crystal, space group, case, theory, remark, σ_max of the rigid traction–separation curve (estimated at the r²SCAN peak position) [GPa]
NaCl, Fm-3m, "cleavage on the (210) plane, cut between atomic planes 1.25 Å apart, with Na and Cl outermost on both sides", r2SCAN+rVV10 on r2SCAN geometries, "not checked against measurements; may be a few % off, from the grid", 4.74